At the PBEsol level, vacancy-assisted diffusion of substitutional N on C sites in cubic titanium carbide (path: the lowest for long-range travel) (remark: not checked against measurements) shows a migration barrier of 3.88 eV. According to RPBE on r²SCAN geometries, interstitial Ni (Niᵢ) diffusion in hexagonal pentatitanium trisilicide in P6₃/mcm, no. 193 (remark: not checked against measurements) has an Em along [001] of 0.26 eV, an Em (3D) of 2.24 eV and a formation energy of the highest transition state for Ni migration, referenced to bulk Ni of 0.73 eV. At the RPBE level, vacancy-assisted diffusion of substitutional C on N sites in delta-titanium nitride (path: the lowest for long-range travel) (remark: not checked against measurements) shows a migration barrier of 4.12 eV. According to r2SCAN, Pd migration by the vacancy mechanism in fcc Ir in Fm-3m (path: the lowest for long-range travel, on Ir's site, paired with a vacancy of Ir) has a migration barrier of 2.66 eV. According to r2SCAN, diffusion of the Ni self-interstitial along the Σ5 (310)[001] symmetric tilt grain boundary in fluorite NiSi2 (remark: not checked against measurements; the defect's lowest form includes an antisite, and might come apart; a path might leave an antisite behind) has an Em along [001] of 1.34 eV, a migration barrier along the easiest direction, referenced to bulk of -0.35 eV and a migration barrier in the easiest direction minus the bulk's, plus the segregation energy of -2.10 eV. At the RPBE on r²SCAN geometries level, vacancy-mediated migration of Ni in cubic ruthenium aluminide in Pm-3m, no. 221 (Ru-site substitutional–vacancy pair, vacancy also on the Ru site) (remark: not checked against measurements; activation energies built on it missed their lab check) shows an Em (3D) of 2.18 eV and a highest transition-state energy among the impurity hops, referenced to the ground-state impurity–vacancy complex of 1.90 eV. At the r2SCAN level, Y migration by the vacancy mechanism in wurtzite GaN in P63mc (path: the lowest for long-range travel within one plane, on Ga's site, paired with a vacancy of Ga, charge -3) (remark: not checked against measurements) shows a migration barrier of 2.51 eV. According to r2SCAN, Al migration by the interstitial mechanism in zinc-blende InP in F-43m (path: the lowest for long-range travel, charge +3) has a migration barrier of 1.64 eV. At the RPBE level, diffusion of the Cu self-interstitial along the (101)[010] symmetric tilt grain boundary in θ-CuAl2 (remark: not checked against measurements; a lower structure of the clean boundary exists) shows an Em along [010] of 0.82 eV, an Em along [-101] of 0.82 eV, a migration barrier along the easiest direction, referenced to bulk of 0.22 eV and a migration barrier in the easiest direction minus the bulk's, plus the segregation energy of -0.52 eV. At the PBEsol on r²SCAN geometries level, vacancy-mediated migration of Co in tetragonal TiAlN₂ (titanium aluminum nitride) in I4₁/amd, no. 141 (alloy with ordered site occupancy, diffusing atom at a N lattice site, forming a pair with a missing N atom) (remark: not checked against measurements; a lower path may be missing; activation energies built on it missed their lab check) shows an Em (3D) of 3.27 eV and a highest transition-state energy among the impurity hops, referenced to the ground-state impurity–vacancy complex of 0.76 eV. According to r2SCAN, vacancy-mediated migration of Al in hexagonal molybdenum phosphide in P-6m2, no. 187 (Mo-site substitutional–vacancy pair, vacancy also on the Mo site) (remark: not checked against measurements; a structure wasn't relaxed in its final electronic state; a saddle isn't fully relaxed; activation energies built on it missed their lab check) has a migration energy in the (001) plane of 3.88 eV, an Em (3D), upper bound of 5.51 eV and a highest transition-state energy among the impurity hops, referenced to the ground-state impurity–vacancy complex of 0.55 eV. According to DD-r²SCAN, Cl migration by the interstitial mechanism in diamond cubic Si in Fd-3m (path: the lowest for long-range travel, charge +1) has a migration barrier of 1.90 eV. According to PBEsol, vacancy-assisted diffusion of substitutional Cr on Ru sites in hcp ruthenium (path: the lowest for long-range travel) has a migration barrier of 2.06 eV. At the PBEsol level, vacancy-assisted diffusion of substitutional Sn on W sites in cubic tungsten in Im-3m, no. 229 (path: the lowest for long-range travel) shows a migration barrier of 2.22 eV. According to RPBE, the Si vacancy on Ni-terminated δ-Ni2Si(100) (ideal cut, lowest-energy termination) (remark: the same calculation in r2SCAN missed its lab check on pure metals' adatoms; its lowest form is Ni vacancy plus Ni on Si's site; a lower path may exist) has a migration barrier parallel to [010] of 1.32 eV, a sum of formation and migration energies for diffusion along [010], stoichiometric composition at 300 °C of 2.68 eV, a ΔE_mig (∥ [010], relative to lowest metastable state on path) of 1.25 eV, an energy of the saddle point for diffusion in the [010] direction with respect to the unreconstructed defect of 1.24 eV, a migration energy perpendicular to [010] of 2.24 eV and an Arrhenius activation energy for diffusion (formation + migration) at right angles to [010], stoichiometric material at 300 °C of 3.61 eV. According to optB86b-vdW on r²SCAN geometries, vacancy-mediated migration of Si in cubic niobium in Im-3m, no. 229 (Nb-site substitutional–vacancy pair, vacancy also on the Nb site) (remark: not checked against measurements) has an Em (3D) of 0.85 eV, a highest transition-state energy among the impurity hops, referenced to the ground-state impurity–vacancy complex of 0.85 eV and a binding energy of the solute–vacancy pair (positive values mean binding) of 0.45 eV. At the r2SCAN level, diffusion of the Si self-interstitial along the coincidence interface of tetragonal MoSi2(110) with N-terminated wurtzite AlN(000-1) (matched at 4:9 surface cells, rotated by 0.1°, AlN strained by -2.8% and -3.1%) (remark: this method missed its lab check; an idealized interface) shows an Em along [-111] of 1.52 eV, a migration barrier in the plane, perpendicular to [-111] of 1.52 eV, a migration barrier along the easiest direction, referenced to bulk of 1.10 eV and a migration barrier in the easiest direction minus the bulk's, plus the segregation energy of -4.51 eV. At the PBEsol on r²SCAN geometries level, interstitial Ni (Niᵢ) diffusion in cubic tantalum carbide in Fm-3m, no. 225 (remark: not checked against measurements) shows an Em (3D) of 2.65 eV and a formation energy of the highest transition state for Ni migration, referenced to bulk Ni of 7.26 eV. At the PBEsol level, Al vacancy in Zr4Al3 in P6/mmm (remark: the same calculation in r2SCAN missed its lab check on diffusion in compounds; a lower path may exist) shows an activation energy for migration along [001] of 6.29 eV and a c-axis diffusion activation energy Q, E_f + Em, stoichiometric composition at 300 °C of 8.34 eV. At the RPBE level, the Si vacancy on Si-terminated A15 Mo3Si(110) (lowest-energy termination, no surface reconstruction) (remark: the same calculation in r2SCAN missed its lab check on pure metals' adatoms; uses lower magnetic states in which it wasn't relaxed) shows a migration barrier parallel to [001] of 2.23 eV, a sum of formation and migration energies for diffusion along [001], stoichiometric composition at 300 °C of 3.88 eV, a migration energy perpendicular to [001] of 2.29 eV and an Arrhenius activation energy for diffusion (formation + migration) at right angles to [001], stoichiometric material at 300 °C of 3.94 eV. At the optB86b-vdW on r²SCAN geometries level, Ta migration by the vacancy mechanism in Ta in Im-3m (self-diffusion) (remark: not checked against measurements) shows an Em (3D) of 0.79 eV. According to optB86b-vdW on r²SCAN geometries, Ti migration by the interstitial mechanism in WN in Pm-3m (remark: not checked against measurements; a lower path may be missing) has an Em (3D) of 6.16 eV and a formation energy of the highest transition state for Ti migration, referenced to bulk Ti of 3.45 eV. At the optB86b-vdW on r²SCAN geometries level, interstitial Ag (Agᵢ) diffusion in hexagonal titanium in P6₃/mmc, no. 194 (remark: not checked against measurements; activation energies built on it missed their lab check) shows a migration energy in the (001) plane of 0.68 eV and a migration barrier for purely interstitial diffusion, without occupying a host lattice site of 0.24 eV. At the r2SCAN level, interstitial Si (Siᵢ) diffusion in trigonal tantalum hemicarbide in P-3m1, no. 164 (remark: not checked against measurements) shows an Em along [001] of 3.50 eV, an Em (3D), upper bound of 3.51 eV, a formation energy of the highest transition state for Si migration, referenced to bulk Si of 7.54 eV, an E_int − E_min, with E_int for the true interstitial and E_min for the lowest-energy form, on a host site of 0.18 eV and a migration barrier for purely interstitial diffusion, without occupying a host lattice site of 3.34 eV. According to PBEsol, interstitial C (Cᵢ) diffusion in fcc platinum (path: the lowest for long-range travel) has a migration barrier of 1.08 eV. At the RPBE level, substitutional Al on the Hf sublattice paired with a single Hf vacancy in orthorhombic HfAl intermetallic in Cmcm, no. 63 (remark: the same calculation in r2SCAN missed its lab check on diffusion in compounds; its lowest form is Al vacancy plus 2 × Al on Hf's site; a lower path may exist) shows an a-axis diffusion barrier of 1.67 eV, a sum of defect formation energy and migration barrier along a, stoichiometric crystal at 300 °C of 5.28 eV, a migration barrier along the a axis relative to the lowest metastable state on the path of 1.59 eV, an activation energy for migration along [010] of 1.95 eV, an activation energy for diffusion along b (formation + migration), stoichiometric crystal at 300 °C of 5.57 eV and a saddle-point energy relative to the unreconstructed defect, along b of 1.87 eV. According to PBEsol on r²SCAN geometries, interstitial Ru (Ruᵢ) diffusion in orthorhombic titanium disilicide in Fddd, no. 70 (cell setting with a < b < c) (remark: not checked against measurements) has an Em along [110] of 0.36 eV, an Em (3D) of 0.45 eV and a formation energy of the highest transition state for Ru migration, referenced to bulk Ru of 3.02 eV. At the r2SCAN level, diffusion of the Si self-interstitial along the (101) twin boundary in MnP-type NiSi (remark: not checked against measurements) shows an Em along [-101] of 0.23 eV. According to RPBE on r²SCAN geometries, Ru migration by the vacancy mechanism in Cu in Fm-3m (on Cu's site, paired with a vacancy of Cu) (remark: not checked against measurements) has an Em (3D) of 1.17 eV, a highest transition-state energy among the impurity hops, referenced to the ground-state impurity–vacancy complex of 1.17 eV and a binding energy of the solute–vacancy pair (positive values mean binding) of 0.01 eV. According to RPBE on r²SCAN geometries, vacancy-mediated migration of Ti in cubic zirconium nitride in Fm-3m, no. 225 (Zr-site substitutional–vacancy pair, vacancy also on the Zr site) (remark: not checked against measurements; activation energies built on it missed their lab check) has an Em (3D) of 3.66 eV and a highest transition-state energy among the impurity hops, referenced to the ground-state impurity–vacancy complex of 3.18 eV. At the r2SCAN level, the La adatom on La-terminated C15 Al2La(331) (ideal cut, lowest-energy termination) (remark: this method missed its lab check on pure metals' adatoms; its lowest form is La on Al's site plus Al adatom; a lower path may exist; uses lower magnetic states in which it wasn't relaxed; this ideal face wouldn't be stable in equilibrium) shows a migration energy perpendicular to [-110] of 1.66 eV, an Arrhenius activation energy for diffusion (formation + migration) at right angles to [-110], stoichiometric material at 300 °C of 1.94 eV and a transition-state energy relative to the unreconstructed defect for migration perpendicular to [-110] of 1.65 eV. At the PBEsol on r²SCAN geometries level, interstitial Cu (Cuᵢ) diffusion in hexagonal niobium nitride in P-6m2, no. 187 (remark: not checked against measurements) shows a migration energy in the (001) plane of 4.01 eV, an Em (3D), upper bound of 4.49 eV and a formation energy of the highest transition state for Cu migration, referenced to bulk Cu of 10.92 eV.